At the DFT (LDA) level, TaNbO5 in Pmn21 (biaxial ε∥ = -1.5%, (001) plane) shows a calculated bandgap energy of 1.8 eV.

At the DFT-r2SCAN level, Ba2SrHf3O9 in P4mm (on the lattice of Ba2SrTi3O9) shows a calculated bandgap energy of 4.3 eV.

At the HSE06@PBE level, H3TeCCl3 in P21/c (uniaxial [010] strain of +2%, laterally clamped) shows a calculated bandgap energy of 4.0 eV.

According to optB88-vdW, MoSeTe in P-3m1 has a calculated bandgap energy of 0.4 eV.

According to AM05, caesium peroxide in Immm (biaxial ε∥ = -1%, (100) plane) has a calculated bandgap energy of 1.9 eV.

According to DFT-PBE, a 2D sheet of HfSSe has a calculated bandgap energy of 0.9 eV.

Experimentally, unstrained LiF (Fm-3m) has a band gap of 13.6 eV (direct). According to r2SCAN+D4, LiF in Fm-3m (-0.8% uniaxial strain along [001]) has a calculated bandgap energy of 10.7 eV.

According to GW (G0W0 from PBE), InGaS2 in P-6m2 has a calculated bandgap energy of 1.9 eV.

According to DFT (LDA), BaPbZr2O6 in P4/mmm (biaxial ε∥ = +0.5%, (001) plane) has a calculated bandgap energy of 3.3 eV.

According to DFT-PBE, SbFeO3 in R3c (sheared by +2.25% between the [11-20] and [0001] axes) has a calculated bandgap energy of 1.0 eV.

According to DFT-r2SCAN, La2ScGaO6 in P-6m2 has a calculated bandgap energy of 3.5 eV.

According to HSE06@PBE, In3GaS4 in Cm has a calculated bandgap energy of 1.6 eV.

According to r2SCAN+D3(BJ), Mg2Cd2HgTe5 in P3m1 has a calculated bandgap energy of 0.6 eV.

At the DFT-PBEsol level, Na5AgF6 in P2/m (ε_[100] = +2.4%, uniaxial) shows a calculated bandgap energy of 2.4 eV.

According to HSE03, TaNbTe8 in P422 has a calculated bandgap energy of 0.0 eV.

According to r2SCAN0, Hf2PtNiGe2 in P-4m2 (biaxial ε∥ = -1%, (001) plane) has a calculated bandgap energy of 1.2 eV.